Calculated properties

DFT (r2SCAN) run on interstitial-type O defect near the interface of a monoclinic HfO₂(001) layer on non-crystalline SiO₂, 6.3 Å into the monoclinic HfO2 from interface 1, bonded to 3 Hf + 1 O at charge +2, bonded to 3 Hf at charge -2 (remark: one site in one model; the defect moves or rebonds away from this site; its depth differs with its charge; the same calculation in HSE06 missed its lab check) finished: height of the 0/-2 charge-state transition level above the valence band maximum of monoclinic HfO₂ = 1.45 eV